Calculated properties

RPBE gives Cs2BrI [P4/mmm] an incompressibility of 7 GPa. GGA-PBE gives V3Fe2Ir [Pmma] a max. atomic spin moment m_s of 0.000 μ_B. r²SCAN+rVV10 predicts that HfMn [P-6m2] has a DOS within ~0.4 eV of E_F of 0.780 states/eV per atom and a max. atomic spin moment m_s of 3.515 μ_B. As measured, Fe2O3 (α, R-3c) has an ordered moment of 4.9 μB (for Fe). LAK predicts that Fe2O3 [R-3c] has a DOS within ~0.2 eV of E_F of 0.796 states/eV per atom, a spin polarization near the Fermi level of -33.55 % and a max. atomic spin moment m_s of 2.379 μ_B. GGA-PBE predicts that Hf2ZrCr2N5 [I4/mmm] (remark: doubtful) has a max. atomic spin moment m_s of 2.652 μ_B. DFT-LDA gives NaAlSSe [R3m] (remark: doubtful) a directional harmonic mean hole mass ⟨1/m_h*⟩⁻¹ of 0.883 m₀. PBE+D3(BJ) gives 1T-ZrSe2 (in the SnSe2 lattice) an incompressibility of 29 GPa. When Bi2Se3 (R-3m) is measured, the band gap is 0.27 eV (tetradymite, 298 K). PBE+D3(BJ) gives rhombohedral Bi2Se3 [R-3m] a calculated band-gap energy of 0.16 eV. GGA-PBEsol predicts that CuAl3 [R-3m] (under biaxial strain of +1.5% in the (11-20) plane) has a DOS within ~0.2 eV of E_F of 0.358 states/eV per atom, a Fermi-surface average of v_F of 10.24 10⁵ m/s, an energy relative to the unstrained structure of 2.586 meV atom⁻¹ and a ⟨σ_∥⟩ (tension positive) of 2.404 GPa. DFT-LDA predicts that WMoN2 [P-6m2] has a DOS within ~0.4 eV of E_F of 0.459 states/eV per atom. Experimentally, NaInO2 (R-3m) has a band gap of 3.9 eV (powder). GGA-PBE gives NaInO2 [R-3m] a calculated band-gap energy of 1.90 eV. GW (G0W0@PBE) predicts that Zn3SSeTe [P3m1] has a calculated minimum direct energy gap of 0.968 eV.